DFT results

With GGA-PBEsol, we obtain for a neutral Ta vacancy (site 1 of 3) in HfTa5C6 (P4/mmm) (48-atom cell, from the pure elements) an energy of formation of 4.6 eV. With r²SCAN, we obtain for a neutral missing La atom (site 4 of 5) in intermetallic MgLa12In3 (No. 123) (32-site supercell, all Δμ = 0 relative to the elemental phases) an energy of formation of 1.3 eV. With GGA-PBEsol, we obtain for a neutral Sc-on-Pd antisite (site 2 of 2) in intermetallic ScHfPd6 (No. 194) (32-site supercell, all Δμ = 0 relative to the elemental phases) an energy of formation of 0.5 eV. Calculations on a neutral H interstitial in MnF2 (Pbcn) (24-atom cell, F-rich) with GGA-PBEsol yield an energy of formation of 1.7 eV. Calculations on a neutral missing Cu atom in intermetallic AuCu2Sn3 (No. 167) (24-site supercell, all Δμ = 0 relative to the elemental phases) with r2SCAN+SOC (remark: doubtful: it includes the strain energy of another functional's geometry) yield an energy of formation of 0.4 eV. Calculations on a neutral Au vacancy (site 4 of 4) in Au4InSi (P-1) (36-atom cell, from the pure elements) with r²SCAN (remark: doubtful: it includes the strain energy of another functional's geometry) yield an energy of formation of 0.3 eV. With r²SCAN, we obtain for a neutral missing Pt atom in intermetallic PtNiCu2 (No. 119) (32-site supercell, all Δμ = 0 relative to the elemental phases) (remark: doubtful: the cells may be in different spin or electronic states, so their differences needn't come from the stated change) an energy of formation of 1.4 eV. With r2SCAN+D4, we obtain for a neutral S-on-Te antisite (site 1 of 4) in MgHg4STe4 (Imm2) (50-atom cell, from the pure elements) an energy of formation of 0.0 eV. Calculations on a neutral N interstitial in ZrTiCSe (P-6m2) (32-atom cell, from the pure elements) with PET-OMat-S (machine-learned potential) yield an energy of formation of 1.3 eV. With r²SCAN, we obtain for a neutral Ir-on-Fe antisite in intermetallic WFeIr6 (No. 123) (32-site supercell, all Δμ = 0 relative to the elemental phases) an energy of formation of 1.0 eV. Calculations on a neutral S self-interstitial in CdHg4SSe4 (No. 44) (30-site supercell, all Δμ = 0 relative to the elemental phases) with r2SCAN+D4 yield an energy of formation of 1.0 eV. Calculations on a neutral missing Ag atom (6-fold site) in intermetallic Ag7In6 (No. 166) (supercell of 26 atoms, under silver-rich conditions) with LDA (remark: doubtful: it includes the strain energy of another functional's geometry) yield an energy of formation of 0.9 eV. With optB86b-vdW, we obtain for a neutral missing Ga atom in GaSi3C3N (No. 6) (32-site supercell, all Δμ = 0 relative to the elemental phases) (remark: doubtful: it includes the strain energy of another functional's geometry) an energy of formation of 5.9 eV. Calculations on a neutral missing P atom (site 3 of 5) in indium gallium aluminum phosphide InGaAl3P5 (No. 8) (30-site supercell, all Δμ = 0 relative to the elemental phases) with HSE06 (remark: doubtful: it includes the strain energy of another functional's geometry) yield an energy of formation of 4.8 eV. Calculations on a neutral missing Y atom (site 2 of 3) in Y4S3O4 (No. 38) (33-site supercell, all Δμ = 0 relative to the elemental phases) with HSE06 (remark: doubtful: it includes the strain energy of another functional's geometry) yield an energy of formation of 11.6 eV. With GGA-PBEsol, we obtain for a neutral F interstitial in SrY2F8 (P4/mmm) (33-atom cell, from the pure elements) an energy of formation of 0.7 eV. Calculations on a neutral Pt-on-Sc antisite (15-fold site) in scandium platinum carbide Sc3PtC (No. 74) (30-site supercell, all Δμ = 0 relative to the elemental phases) with GGA-PBEsol yield an energy of formation of -0.1 eV. Calculations on a neutral missing Ir atom (site 2 of 3) in intermetallic Ir3Rh (No. 12) (supercell of 32 atoms, under iridium-rich conditions) with HSE06 (remark: doubtful: it includes the strain energy of another functional's geometry) yield an energy of formation of 2.0 eV. Calculations on a neutral Zn vacancy in Mg3Zn2Sn (P4/mmm) (54-atom cell, from the pure elements) with optB88-vdW (remark: doubtful: it includes the strain energy of another functional's geometry) yield an energy of formation of 0.3 eV. Calculations on a neutral Ir vacancy in Sc4IrCu2In (R-3m) (32-atom cell, from the pure elements) with r2SCAN+D3(BJ) yield an energy of formation of 3.4 eV. Calculations on a neutral missing Sn atom (6-fold site) in ruthenium tin sulfide Ru3Sn2S2 (No. 166) (28-site supercell, all Δμ = 0 relative to the elemental phases) with HSE06 (remark: doubtful: it includes the strain energy of another functional's geometry) yield an energy of formation of 3.5 eV. With GGA-PBEsol, we obtain for a neutral Rh-on-Mg antisite (next to 1 Ir, 4 Mg, 3 Rh and 3 Sn) in intermetallic Mg4IrRhSn2 (No. 187) (32-site supercell, all Δμ = 0 relative to the elemental phases) (remark: doubtful) an energy of formation of 0.4 eV. With r²SCAN, we obtain for a neutral missing Co atom (next to 9 Co and 3 Fe) in intermetallic FeCo3 (No. 166) (supercell of 36 atoms, under iron-rich conditions) an energy of formation of 1.9 eV. With mBEEF, we obtain for a neutral missing H atom (6-fold site) in cesium palladium hydride Cs3PdH5 (No. 127) (36-site supercell, all Δμ = 0 relative to the elemental phases) (remark: doubtful: it includes the strain energy of another functional's geometry) an energy of formation of 1.1 eV. Calculations on a neutral missing In atom in intermetallic Mg4Ag3In (No. 123) (64-site supercell, all Δμ = 0 relative to the elemental phases) with MS-PBEl (remark: doubtful: it includes the strain energy of another functional's geometry) yield an energy of formation of 0.5 eV. Calculations on a neutral Zn vacancy (site 2 of 2) in Zn2SiGeP4 (I-4) (40-atom cell, from the pure elements) with LDA (remark: doubtful: it includes the strain energy of another functional's geometry) yield an energy of formation of 3.3 eV. Calculations on a neutral missing Mg atom (next to 1 Se and 3 Te) in Mg2Zn3Se4Te (No. 160) (40-site supercell, all Δμ = 0 relative to the elemental phases) with HSE06 (remark: doubtful: it includes the strain energy of another functional's geometry) yield an energy of formation of 3.7 eV. With GGA-PBEsol, we obtain for a neutral missing Ga atom in rubidium gallium phosphide RbGaP (No. 12) (36-site supercell, all Δμ = 0 relative to the elemental phases) an energy of formation of 2.5 eV. Calculations on a neutral Cd-on-Sb antisite in RaCdSbF (No. 129) (32-site supercell, all Δμ = 0 relative to the elemental phases) with GGA-PBEsol (remark: doubtful) yield an energy of formation of 1.5 eV. Calculations on a neutral Hg-on-Rb antisite in rubidium palladium mercury chloride Rb2PdHg2Cl8 (No. 12) (26-site supercell, all Δμ = 0 relative to the elemental phases) with HSE06 yield an energy of formation of 4.3 eV. Calculations on a neutral Ga vacancy (site 2 of 2) in GaAlP2 (Pmm2) (48-atom cell, from the pure elements) with HSE06 (remark: doubtful) yield an energy of formation of 5.3 eV. With r2SCAN+D3(BJ), we obtain for a neutral N self-interstitial in indium gallium aluminum nitride In4GaAlN6 (No. 143) (36-site supercell, all Δμ = 0 relative to the elemental phases) (remark: doubtful: it includes the strain energy of another functional's geometry) an energy of formation of 3.1 eV.